## K2Mn(SO4)2·2H2O (space group P-1)
r2SCAN+U results
maximum spin polarization of the current over all directions: 0.0 %
maximum altermagnetic spin splitting: 0.00 eV
mean altermagnetic spin-splitting energy ⟨ΔE⟩: 0.000 eV

## vanadium oxymonochloride (VOCl) (space group #59)
r2SCAN+U results
maximum spin polarization of the current over all directions: 0.0 %
maximum altermagnetic spin splitting: 0.00 eV
mean altermagnetic spin-splitting energy ⟨ΔE⟩: 0.000 eV

## LiFeF4 (space group P21/c)
r2SCAN+U results
maximum spin polarization of the current over all directions: 0.0 %
maximum altermagnetic spin splitting: 0.00 eV
mean altermagnetic spin-splitting energy ⟨ΔE⟩: 0.000 eV
stabilization energy of the best altermagnetic state over the best non-altermagnetic state: -0.5 meV per magnetic atom

## GaCrReO6 (space group #102)
r2SCAN+rVV10 results
maximum spin polarization of the current over all directions: 0.0 %
maximum altermagnetic spin splitting: 0.00 eV
mean altermagnetic spin-splitting energy ⟨ΔE⟩: 0.000 eV
stabilization energy of the best altermagnetic state over the best non-altermagnetic state: -15.4 meV per magnetic atom